Relaxed structures from a DFT study of N on S's site at the S core of the 30° Shockley partial in ZnS (F-43m)

They can include metastable forms and reference structures, such as a clean host or a free molecule. Learned potentials proposed many of the starting structures, and made any amorphous part.

The defect in the dipole's cell (NS287Zn288, net moment 1 μB), relaxed in r2SCAN:
576
Lattice="20.4859 -18.6917 0.9476 19.2474 18.6917 -1.1336 0 0 15.2456" pbc="T T T"
Zn 12.668 9.669 -0.463
Zn 25.901 9.764 -0.528
S 12.691 12.031 -0.462
S 25.903 12.075 -0.489
S 21.548 5.83 -0.365
Zn 17.101 6.565 -0.368
Zn 23.724 6.635 -0.425
S 17.097 8.912 -0.401
S 23.713 8.956 -0.443
Zn 19.296 9.7 -0.396
S 19.314 12.039 -0.377
Zn 14.911 12.791 -0.391
Zn 21.517 12.839 -0.405
Zn 21.594 3.501 -0.281
S 21.554 15.171 -0.341
Zn 17.182 15.933 -0.304
S 24.018 -0.401 -0.073
Zn 19.566 0.378 -0.099
Zn 26.144 0.44 -0.105
S 11.077 -0.555 0.026
S 15.374 -3.481 0.137
S 22.002 -3.499 0.097
Zn 17.543 -2.717 0.107
Zn 24.191 -2.739 0.116
S 28.749 -3.446 0.22
Zn 28.736 -5.834 0.308
S 13.28 -6.665 0.382
Zn 11.078 -2.811 0.372
Zn 30.989 -2.781 0.54
Zn 8.864 -5.841 0.55
S 8.858 -3.538 0.628
S 35.444 -3.55 0.625
Zn 4.516 -2.712 0.742
S 31.178 -0.402 0.809
S 37.776 -0.415 0.754
Zn 9.099 0.33 0.843
Zn 35.609 0.381 0.802
S 4.58 -0.378 0.851
Zn 2.42 0.412 0.911
S 35.747 2.71 0.984
Zn 4.832 3.521 1.087
Zn 31.467 3.602 1.114
S 9.331 2.67 1.173
S 31.445 5.895 1.183
Zn 7.12 6.598 1.241
Zn 29.251 0.626 1.321
S 29.252 2.871 1.347
Zn 11.608 3.325 1.421
S 11.564 5.73 1.4
Zn 27.017 6.689 1.355
S 13.774 8.895 1.45
S 27.011 8.991 1.367
Zn 24.814 12.868 1.427
S 18.237 5.817 1.547
S 24.849 5.857 1.478
Zn 13.764 6.53 1.487
Zn 20.424 6.603 1.539
S 20.412 8.936 1.509
Zn 15.982 9.672 1.501
Zn 22.604 9.735 1.468
S 16.008 12.022 1.515
S 22.613 12.062 1.493
Zn 18.217 12.81 1.532
S 16.111 2.698 1.598
S 22.728 2.718 1.635
Zn 18.288 3.477 1.628
Zn 24.876 3.542 1.555
S 18.264 15.152 1.596
Zn 20.477 15.958 1.574
S 14.165 -0.416 1.837
S 20.716 -0.397 1.828
S 27.32 -0.386 1.83
Zn 16.315 0.355 1.814
Zn 22.876 0.393 1.813
S 23.084 -15.944 2.021
S 18.683 -3.505 2.016
S 25.353 -3.486 2.042
Zn 20.859 -2.726 1.989
Zn 18.708 -15.171 2.057
S 18.761 -12.841 2.129
S 25.373 -12.826 2.11
Zn 20.969 -12.05 2.099
S 20.983 -9.715 2.122
Zn 23.189 -8.941 2.124
S 16.547 -6.603 2.15
S 23.182 -6.598 2.094
Zn 18.737 -5.828 2.096
Zn 25.385 -5.841 2.129
Zn 27.561 -2.755 2.088
Zn 14.292 -2.723 2.059
Zn 14.412 -12.041 2.216
S 27.62 -9.733 2.187
Zn 16.582 -8.92 2.169
S 29.849 -6.615 2.23
S 14.393 -9.736 2.261
Zn 29.84 -8.99 2.279
Zn 12.169 -5.878 2.284
S 12.146 -3.593 2.276
Zn 9.97 -8.933 2.392
S 9.957 -6.632 2.442
Zn 32.075 -5.891 2.387
S 32.112 -3.524 2.448
Zn 34.355 -2.777 2.534
S 5.59 -3.505 2.629
Zn 7.806 -2.694 2.553
S 7.852 -0.381 2.686
S 34.486 -0.427 2.697
Zn 32.355 0.425 2.738
Zn 38.881 0.393 2.671
S 1.32 -0.393 2.81
Zn 5.715 0.41 2.752
Zn 34.698 3.524 2.901
S 5.936 2.747 2.987
S 32.482 2.734 3.004
Zn 8.21 3.438 3.072
S 8.223 5.807 3.146
Zn 30.347 6.68 3.104
S 28.139 5.925 3.249
S 10.457 8.906 3.248
Zn 28.112 3.639 3.266
Zn 10.457 6.528 3.287
Zn 12.669 9.669 3.348
Zn 25.901 9.764 3.283
S 12.692 12.031 3.349
S 25.898 12.074 3.322
S 12.768 2.662 3.398
S 14.908 5.799 3.408
S 21.551 5.833 3.447
Zn 17.106 6.574 3.445
Zn 23.728 6.636 3.387
S 17.099 8.919 3.411
S 23.713 8.957 3.369
Zn 19.299 9.705 3.416
S 19.317 12.043 3.434
Zn 14.911 12.792 3.421
Zn 21.52 12.842 3.405
S 26.002 2.746 3.467
Zn 14.96 3.447 3.48
Zn 21.603 3.504 3.533
S 21.558 15.174 3.469
Zn 17.184 15.933 3.509
S 19.434 2.714 3.552
S 10.956 -0.549 3.689
S 24.014 -0.4 3.738
Zn 13.025 0.326 3.748
Zn 19.597 0.385 3.725
Zn 26.141 0.44 3.706
S 17.435 -0.399 3.755
Zn 21.997 -15.165 3.931
S 22 -3.498 3.909
Zn 17.555 -2.723 3.913
Zn 24.19 -2.738 3.928
S 19.78 -15.963 3.957
S 22.06 -12.828 4.001
Zn 24.277 -12.053 4.015
Zn 17.68 -12.044 4.042
S 24.3 -9.706 4.033
Zn 19.878 -8.937 4.03
S 19.856 -6.607 4.006
S 26.523 -6.59 4.045
Zn 22.051 -5.835 3.993
S 15.384 -3.509 3.995
S 28.749 -3.447 4.032
S 15.478 -12.849 4.113
S 17.677 -9.719 4.072
Zn 26.516 -8.951 4.084
Zn 15.441 -5.823 4.065
Zn 28.737 -5.836 4.119
Zn 13.288 -8.952 4.174
S 13.266 -6.651 4.189
Zn 11.046 -2.743 4.198
S 11.078 -9.711 4.285
Zn 8.857 -5.839 4.361
S 8.844 -3.539 4.439
S 35.445 -3.549 4.437
Zn 30.989 -2.781 4.351
Zn 4.521 -2.709 4.547
S 31.177 -0.402 4.621
S 37.778 -0.415 4.571
Zn 35.61 0.38 4.615
S 4.595 -0.374 4.653
Zn 9.124 0.331 4.682
Zn 2.431 0.411 4.72
S 35.748 2.709 4.796
Zn 4.837 3.521 4.891
Zn 31.467 3.604 4.926
S 9.328 2.681 4.997
S 31.445 5.897 4.996
Zn 7.123 6.598 5.042
Zn 29.249 0.626 5.132
S 29.252 2.871 5.159
S 11.563 5.755 5.219
Zn 27.017 6.689 5.167
S 27.011 8.992 5.179
Zn 24.813 12.869 5.237
Zn 11.586 3.367 5.263
S 24.85 5.857 5.291
Zn 13.769 6.538 5.303
S 13.777 8.901 5.262
S 20.412 8.938 5.321
Zn 15.984 9.676 5.314
Zn 22.605 9.736 5.28
S 16.01 12.026 5.328
S 22.612 12.063 5.304
Zn 18.221 12.813 5.344
S 16.113 2.706 5.418
S 22.729 2.718 5.449
Zn 18.295 3.481 5.445
Zn 24.877 3.542 5.368
S 18.238 5.82 5.36
Zn 20.426 6.605 5.351
S 18.269 15.154 5.408
Zn 20.484 15.96 5.386
S 27.318 -0.385 5.641
Zn 16.301 0.372 5.645
Zn 22.88 0.394 5.63
S 14.146 -0.4 5.718
S 20.719 -0.397 5.652
S 23.088 -15.944 5.83
S 18.678 -3.502 5.832
Zn 20.859 -2.727 5.804
Zn 18.709 -15.17 5.87
S 18.761 -12.839 5.941
S 25.376 -12.826 5.919
Zn 20.97 -12.05 5.911
S 20.984 -9.715 5.934
Zn 23.189 -8.94 5.936
S 23.181 -6.597 5.905
Zn 18.737 -5.827 5.911
Zn 25.385 -5.841 5.939
S 25.353 -3.486 5.852
Zn 27.561 -2.754 5.899
Zn 14.26 -2.715 5.896
Zn 14.409 -12.032 6.029
S 27.622 -9.733 5.995
Zn 16.582 -8.927 5.986
S 16.548 -6.609 5.975
S 29.851 -6.617 6.041
S 14.387 -9.725 6.075
Zn 29.842 -8.993 6.089
Zn 12.159 -5.86 6.096
S 12.117 -3.571 6.089
Zn 9.969 -8.932 6.203
Zn 32.076 -5.891 6.198
S 9.953 -6.63 6.252
S 32.113 -3.525 6.259
Zn 34.355 -2.777 6.346
S 5.587 -3.503 6.441
Zn 7.802 -2.697 6.362
S 7.856 -0.379 6.504
S 34.485 -0.427 6.509
Zn 32.355 0.426 6.549
Zn 38.893 0.391 6.484
S 1.336 -0.391 6.625
Zn 5.716 0.416 6.558
Zn 34.698 3.525 6.711
S 32.483 2.735 6.815
S 5.935 2.751 6.797
Zn 8.2 3.462 6.881
Zn 30.348 6.684 6.916
S 8.22 5.824 6.958
Zn 28.113 3.64 7.077
S 28.14 5.927 7.061
Zn 10.456 6.535 7.113
S 10.457 8.912 7.063
Zn 25.899 9.762 7.096
S 25.894 12.073 7.134
S 12.764 2.671 7.222
S 14.908 5.802 7.222
Zn 23.726 6.635 7.2
S 17.1 8.92 7.224
S 23.711 8.956 7.181
Zn 12.67 9.671 7.161
Zn 19.3 9.706 7.228
S 12.693 12.033 7.161
S 19.319 12.044 7.246
Zn 14.913 12.793 7.234
Zn 21.522 12.843 7.218
S 26.003 2.746 7.279
Zn 14.958 3.45 7.308
Zn 21.6 3.503 7.347
S 21.549 5.831 7.26
Zn 17.106 6.575 7.26
S 21.564 15.176 7.283
Zn 17.185 15.933 7.32
S 19.43 2.712 7.367
Zn 19.585 0.383 7.547
Zn 26.142 0.44 7.519
S 17.418 -0.397 7.577
S 24.014 -0.4 7.553
Zn 22.002 -15.167 7.741
S 22 -3.498 7.721
Zn 17.547 -2.721 7.732
Zn 24.191 -2.739 7.74
S 10.968 -0.537 7.676
Zn 13.023 0.351 7.66
S 19.785 -15.964 7.767
S 22.063 -12.829 7.812
Zn 24.28 -12.054 7.825
S 24.302 -9.708 7.843
Zn 19.879 -8.937 7.842
S 19.857 -6.607 7.818
Zn 22.052 -5.835 7.805
S 15.371 -3.503 7.815
S 28.75 -3.446 7.842
S 15.478 -12.848 7.921
Zn 17.681 -12.044 7.855
S 17.678 -9.719 7.887
Zn 26.517 -8.951 7.892
S 26.523 -6.59 7.854
Zn 15.435 -5.818 7.887
Zn 28.737 -5.835 7.928
Zn 13.283 -8.933 7.989
S 13.252 -6.627 8.008
Zn 11.032 -2.749 8.03
S 11.078 -9.707 8.097
Zn 8.853 -5.847 8.173
S 8.837 -3.547 8.248
S 35.446 -3.549 8.249
Zn 30.989 -2.78 8.162
Zn 4.528 -2.707 8.362
S 31.177 -0.401 8.432
S 37.78 -0.415 8.379
Zn 35.611 0.381 8.425
S 4.625 -0.372 8.478
Zn 2.452 0.408 8.538
Zn 9.08 0.382 8.465
S 35.749 2.71 8.605
Zn 4.837 3.519 8.703
Zn 31.468 3.605 8.737
S 9.317 2.708 8.807
S 31.446 5.898 8.806
Zn 29.251 0.628 8.943
Zn 7.117 6.607 8.854
S 29.253 2.872 8.97
S 11.561 5.742 9.037
Zn 27.017 6.69 8.979
S 27.012 8.993 8.991
Zn 11.599 3.342 9.113
S 24.849 5.857 9.103
Zn 13.764 6.533 9.119
S 13.775 8.898 9.075
S 20.411 8.936 9.133
Zn 15.983 9.673 9.128
Zn 22.604 9.736 9.092
S 16.01 12.024 9.14
S 22.615 12.064 9.117
Zn 24.816 12.87 9.053
S 16.103 2.695 9.235
Zn 24.876 3.542 9.18
S 18.234 5.815 9.172
Zn 20.422 6.602 9.164
Zn 18.22 12.811 9.156
S 18.269 15.153 9.219
Zn 20.483 15.958 9.197
S 22.728 2.718 9.262
Zn 18.282 3.474 9.261
Zn 22.873 0.393 9.443
S 20.711 -0.396 9.469
S 27.321 -0.385 9.452
Zn 16.289 0.354 9.492
S 23.091 -15.946 9.642
S 18.679 -3.502 9.64
Zn 20.857 -2.726 9.616
S 14.126 -0.401 9.623
Zn 18.711 -15.172 9.68
S 25.375 -12.827 9.732
Zn 20.972 -12.051 9.721
S 20.986 -9.716 9.744
Zn 23.191 -8.942 9.747
S 23.184 -6.599 9.715
Zn 18.735 -5.825 9.722
Zn 25.387 -5.842 9.75
S 25.354 -3.487 9.663
Zn 27.562 -2.755 9.71
Zn 14.274 -2.712 9.738
S 18.763 -12.842 9.751
Zn 14.41 -12.033 9.836
S 27.62 -9.725 9.807
Zn 16.581 -8.916 9.799
S 16.544 -6.598 9.794
S 14.391 -9.726 9.877
Zn 29.84 -8.986 9.901
S 29.85 -6.611 9.852
Zn 12.15 -5.835 9.928
S 12.101 -3.535 9.94
Zn 9.971 -8.93 10.017
Zn 32.076 -5.889 10.009
S 9.951 -6.627 10.066
S 32.113 -3.523 10.07
Zn 34.355 -2.776 10.156
Zn 7.816 -2.715 10.18
S 5.596 -3.499 10.258
S 7.92 -0.386 10.335
S 34.485 -0.426 10.319
Zn 38.892 0.392 10.292
S 1.334 -0.393 10.431
Zn 5.754 0.41 10.391
Zn 32.355 0.426 10.359
Zn 34.698 3.524 10.521
S 5.936 2.748 10.61
S 32.483 2.735 10.625
Zn 8.191 3.482 10.693
Zn 30.348 6.683 10.728
S 8.215 5.837 10.77
Zn 28.113 3.641 10.889
S 28.14 5.927 10.872
Zn 10.454 6.544 10.918
S 10.456 8.918 10.873
Zn 25.9 9.762 10.908
S 25.897 12.073 10.948
S 12.755 2.563 11.044
S 14.897 5.781 11.032
Zn 23.724 6.634 11.011
S 17.096 8.908 11.035
S 23.711 8.955 10.992
Zn 12.67 9.672 10.972
Zn 19.295 9.699 11.04
S 12.692 12.034 10.972
Zn 14.912 12.793 11.044
Zn 21.519 12.84 11.03
S 26.004 2.746 11.09
Zn 14.916 3.42 11.126
S 21.547 5.829 11.071
Zn 17.094 6.559 11.074
S 19.316 12.039 11.058
S 21.561 15.174 11.094
Zn 17.184 15.933 11.13
S 19.427 2.709 11.177
Zn 21.594 3.5 11.159
Zn 26.144 0.441 11.329
S 17.403 -0.394 11.415
S 24.018 -0.401 11.361
Zn 19.561 0.379 11.366
S 22.002 -3.5 11.53
Zn 17.54 -2.711 11.535
S 19.785 -15.965 11.579
Zn 22.002 -15.167 11.552
S 22.063 -12.83 11.623
Zn 24.28 -12.054 11.638
S 19.859 -6.608 11.626
Zn 22.053 -5.836 11.614
Zn 24.191 -2.739 11.551
S 15.478 -12.849 11.73
Zn 17.681 -12.046 11.664
S 17.68 -9.722 11.694
S 24.302 -9.708 11.656
Zn 26.517 -8.951 11.707
Zn 19.879 -8.937 11.651
S 26.523 -6.59 11.668
Zn 15.432 -5.781 11.709
Zn 28.736 -5.834 11.741
S 15.369 -3.473 11.653
S 28.749 -3.445 11.654
Zn 13.29 -8.946 11.792
S 13.268 -6.646 11.802
Zn 13.253 0.196 11.776
S 11.08 -9.708 11.908
Zn 11.049 -2.799 11.913
Zn 8.859 -5.852 11.993
Zn 30.989 -2.78 11.973
S 8.843 -3.549 12.072
S 35.445 -3.549 12.06
Zn 4.523 -2.709 12.177
S 11.075 -0.543 12.22
S 31.178 -0.401 12.243
S 37.778 -0.415 12.188
Zn 35.61 0.381 12.235
S 4.615 -0.373 12.281
Zn 2.444 0.409 12.342
Zn 9.004 0.392 12.293
S 35.748 2.71 12.416
Zn 4.836 3.518 12.518
Zn 31.468 3.603 12.548
S 9.304 2.712 12.607
S 31.445 5.896 12.617
Zn 7.118 6.603 12.675
Zn 29.251 0.627 12.754
S 29.252 2.871 12.781
S 11.557 5.749 12.838
Zn 27.018 6.692 12.79
S 27.016 8.995 12.802
Zn 11.599 3.356 12.873
S 24.851 5.859 12.913
Zn 13.763 6.531 12.924
S 13.774 8.896 12.884
S 20.407 8.928 12.944
Zn 15.982 9.671 12.937
Zn 22.599 9.731 12.903
S 16.009 12.022 12.95
S 22.611 12.058 12.929
Zn 24.811 12.864 12.865
S 16.082 2.647 13.032
Zn 24.877 3.544 12.99
S 18.226 5.794 12.982
Zn 20.411 6.591 12.974
Zn 18.218 12.81 12.966
S 18.266 15.152 13.03
Zn 20.479 15.959 13.008
S 22.73 2.718 13.071
Zn 18.25 3.441 13.065
S 20.724 -0.4 13.269
S 27.32 -0.386 13.264
Zn 16.036 0.243 13.277
Zn 22.88 0.394 13.25
S 18.681 -3.503 13.448
Zn 20.856 -2.729 13.424
N 14.236 -0.43 13.357
S 23.089 -15.946 13.454
Zn 18.71 -15.172 13.491
S 25.375 -12.828 13.544
Zn 20.97 -12.051 13.532
S 23.183 -6.599 13.527
Zn 18.739 -5.822 13.53
S 25.354 -3.487 13.475
Zn 27.561 -2.755 13.522
Zn 14.272 -2.372 13.503
S 18.762 -12.841 13.562
Zn 14.411 -12.038 13.647
S 20.985 -9.716 13.556
S 27.62 -9.728 13.622
Zn 16.583 -8.924 13.605
Zn 23.19 -8.941 13.558
S 16.553 -6.609 13.591
Zn 25.386 -5.842 13.562
S 14.392 -9.733 13.687
Zn 29.839 -8.988 13.715
S 29.849 -6.613 13.665
Zn 12.198 -5.871 13.732
S 12.222 -3.593 13.737
Zn 9.976 -8.925 13.829
Zn 32.075 -5.89 13.821
S 9.974 -6.622 13.878
S 32.112 -3.523 13.882
Zn 34.355 -2.776 13.968
Zn 7.8 -2.705 13.996
S 5.587 -3.507 14.07
S 34.485 -0.426 14.13
Zn 38.886 0.392 14.101
S 1.327 -0.392 14.237
S 7.843 -0.385 14.155
Zn 5.703 0.414 14.214
Zn 32.354 0.425 14.171
Zn 34.698 3.523 14.333
S 5.929 2.749 14.427
S 32.482 2.734 14.437
Zn 8.196 3.458 14.514
Zn 30.347 6.68 14.538
S 8.218 5.819 14.586
Zn 28.113 3.639 14.7
S 28.14 5.925 14.684
Zn 10.455 6.533 14.73
S 10.455 8.91 14.685
S 12.771 2.608 14.802
S 14.903 5.79 14.841
Zn 13.26 0.216 14.91
S 26.004 2.746 14.901
Zn 14.943 3.434 14.899
S 19.427 2.709 14.982
S 17.415 -0.405 15.16
S 19.782 -15.964 15.39
Zn 21.999 -15.166 15.364
S 22.061 -12.829 15.434
Zn 24.278 -12.054 15.449
S 19.859 -6.608 15.438
Zn 22.052 -5.835 15.427
S 15.478 -12.85 15.543
Zn 17.68 -12.046 15.476
S 17.679 -9.722 15.506
S 24.301 -9.708 15.468
Zn 26.516 -8.951 15.52
Zn 19.878 -8.936 15.462
S 26.522 -6.59 15.48
Zn 15.437 -5.785 15.487
Zn 13.294 -8.962 15.608
S 11.081 -9.712 15.72
